| formula | space group | case | theory | remark | result |
|---|---|---|---|---|---|
| orthorhombic Ti5Ge3 | Fmmm | neutral Ti vacancy (VTi) (14-fold site), supercell of 32 atoms, under titanium-rich conditions | HSE06 | doubtful: it includes the strain energy of another functional's geometry | defect formation enthalpy ΔH_f 2.46 eV |
| La3Ti4O12 | Amm2 | neutral O vacancy (site 4 of 5), 38-atom cell | r²SCAN | - | DOS near E_F (about ±0.4 eV) 0.321 states/eV per atom |
| cubic Mg3Au4Sn | Im-3m | Sb atom occupying a Sn lattice site (SbSn), 1 in every 4 substituted | PET-OMAD-S (machine-learned potential) | - | substitution energy 0.45 eV |
| YAgAl | P-6m2 | - | PBEsol | - | elastic stiffness constant C33 106.4 GPa; elastic stiffness constant C44 44.30 GPa; polycrystalline Poisson's ratio ν (Hill average) 0.262; longitudinal wave velocity of the polycrystalline aggregate 4.923 km s⁻¹; transverse elastic wave velocity in the polycrystal 2.797 km s⁻¹; Debye temperature Θ_D from the average sound velocity 335.7 K |